formula & space group & method & remark & result & expt. \\
\hline
AsSbSTe2 & No. 12 & SevenNet-l3i5+D3(BJ) (machine-learned potential) & - & isotropic shear modulus μ (Hill approximation) 15.74 GPa; E_Hill 41.03 GPa; maximum zone-centre phonon frequency ω_max of the modelled cell 275.7 cm^-1; polycrystalline Poisson's ratio ν (Hill average) 0.304 & - \\
ordered Ga0.8Al0.2As0.3P0.1Sb0.6 & No. 1 & PET-MAD-S 1.6+D3(BJ) (machine-learned potential) & - & isotropic shear modulus μ (Hill approximation) 35.29 GPa; E_Hill 88.24 GPa; maximum zone-centre phonon frequency ω_max of the modelled cell 375.4 cm^-1; Ga4AlAs2Sb3–Ga4AlP2Sb3 mixing energy (Cm endmembers as reference) -1.426 meV atom⁻¹ & - \\
LuTaO4 & I41/amd & PBE & - & isotropic shear modulus μ (Hill approximation) 35.72 GPa; E_Hill 98.46 GPa; elastic stiffness constant C11 240.7 GPa; elastic stiffness constant C12 71.50 GPa; elastic stiffness constant C13 85.93 GPa; elastic stiffness constant C33 246.9 GPa & - \\
LaOI & No. 129 & r²SCAN+D3(BJ) & - & isotropic shear modulus μ (Hill approximation) 22.46 GPa; E_Hill 54.32 GPa; elastic stiffness constant C11 108.3 GPa; elastic stiffness constant C12 26.19 GPa; elastic stiffness constant C13 15.85 GPa; elastic stiffness constant C33 23.77 GPa & - \\
CoNi3Pd4 & No. 166 & EAM (force field) & - & isotropic shear modulus μ (Hill approximation) 52.76 GPa; E_Hill 143.0 GPa; elastic stiffness constant C11 249.8 GPa; elastic stiffness constant C12 127.8 GPa; elastic stiffness constant C13 113.0 GPa; elastic stiffness constant C33 271.6 GPa & - \\
Si7C3Ge4 & No. 160 & PET-OMat-S (machine-learned potential) & - & isotropic shear modulus μ (Hill approximation) 59.10 GPa; E_Hill 145.9 GPa; elastic stiffness constant C11 157.5 GPa; elastic stiffness constant C12 36.35 GPa; elastic stiffness constant C13 55.09 GPa; elastic stiffness constant C33 239.9 GPa & - \\
ordered Ga0.5Al0.5N & No. 156 & r²SCAN+rVV10 & - & isotropic shear modulus μ (Hill approximation) 121.9 GPa; E_Hill 305.7 GPa; elastic stiffness constant C11 387.1 GPa; elastic stiffness constant C12 139.3 GPa; elastic stiffness constant C13 101.3 GPa; elastic stiffness constant C33 407.5 GPa & - \\
ordered Na0.25Li0.75Ge2N3 & No. 8 & PET-OMat-S (machine-learned potential) & - & isotropic shear modulus μ (Hill approximation) 83.37 GPa; E_Hill 203.9 GPa; maximum zone-centre phonon frequency ω_max of the modelled cell 873.7 cm^-1; LiGe2N3–NaGe2N3 mixing energy (Cmc21 endmembers as reference) 10.80 meV atom⁻¹; polycrystalline Poisson's ratio ν (Hill average) 0.223; longitudinal sound velocity v_l (polycrystalline) 7.073 km/s & - \\
fcc La & No. 225 & MACE-MPA-0 (machine-learned potential) & - & isotropic shear modulus μ (Hill approximation) 16.61 GPa; E_Hill 40.20 GPa; elastic stiffness constant C11 36.63 GPa; elastic stiffness constant C12 16.38 GPa; elastic stiffness constant C44 23.14 GPa; polycrystalline Poisson's ratio ν (Hill average) 0.210 & C11 34.5 GPa (fcc, single crystal, 298 K, metastable fcc phase), C12 20.4 GPa (fcc, single crystal, 298 K, metastable fcc phase), C44 18 GPa (fcc, single crystal, 298 K, metastable fcc phase), Poisson's ratio 0.28 (fcc, polycrystal, derived from measured elastic moduli); La (P63/mmc): shear modulus 15.2 GPa (polycrystal, 298 K), Young's modulus 37.9 GPa \\
TaNb6N7 & No. 187 & PBE & doubtful & isotropic shear modulus μ (Hill approximation) 223.5 GPa; E_Hill 543.6 GPa; elastic stiffness constant C11 589.9 GPa; elastic stiffness constant C12 196.4 GPa; elastic stiffness constant C13 132.9 GPa; elastic stiffness constant C33 776.8 GPa & - \\
NiCuAl3 & No. 156 & SevenNet-l3i5 (machine-learned potential) & - & isotropic shear modulus μ (Hill approximation) 47.58 GPa; E_Hill 126.8 GPa; elastic stiffness constant C11 191.5 GPa; elastic stiffness constant C12 101.0 GPa; elastic stiffness constant C13 80.18 GPa; elastic stiffness constant C33 232.3 GPa & - \\
BaSc2ZrO6 & Pmc21 & MACE-MPA-0 (machine-learned potential) & - & isotropic shear modulus μ (Hill approximation) 65.30 GPa; E_Hill 170.9 GPa; maximum zone-centre phonon frequency ω_max of the modelled cell 654.9 cm^-1; polycrystalline Poisson's ratio ν (Hill average) 0.309; longitudinal sound velocity v_l (polycrystalline) 6.713 km/s; speed of sound (shear waves, polycrystal) 3.531 km/s & - \\
ordered In0.5Al0.5BP2 & No. 38 & PET-MAD-S 1.6 (machine-learned potential) & - & isotropic shear modulus μ (Hill approximation) 67.26 GPa; E_Hill 165.9 GPa; maximum zone-centre phonon frequency ω_max of the modelled cell 671.4 cm^-1; polycrystalline Poisson's ratio ν (Hill average) 0.233; H_V (empirical estimate) 10.16 GPa; longitudinal sound velocity v_l (polycrystalline) 7.371 km/s & - \\
ordered BiSbSe1.5Te1.5 & No. 12 & PET-MAD-S 1.6+D3(BJ) (machine-learned potential) & - & isotropic shear modulus μ (Hill approximation) 17.99 GPa; E_Hill 45.61 GPa & - \\
ordered Hg0.5Zn0.5Se & No. 186 & PET-MAD-S 1.6 (machine-learned potential) & - & isotropic shear modulus μ (Hill approximation) 19.40 GPa; E_Hill 51.76 GPa; elastic stiffness constant C11 74.95 GPa; elastic stiffness constant C12 39.69 GPa; elastic stiffness constant C13 35.99 GPa; elastic stiffness constant C33 98.04 GPa & - \\
ordered HgIn0.5Ga1.5Se4 & No. 5 & PET-OMat-S (machine-learned potential) & - & isotropic shear modulus μ (Hill approximation) 16.99 GPa; E_Hill 42.73 GPa; maximum zone-centre phonon frequency ω_max of the modelled cell 239.8 cm^-1; HgIn2Se4–HgGa2Se4 mixing energy (I-4 endmembers as reference) 3.043 meV atom⁻¹; polycrystalline Poisson's ratio ν (Hill average) 0.258; longitudinal sound velocity v_l (polycrystalline) 3.020 km/s & - \\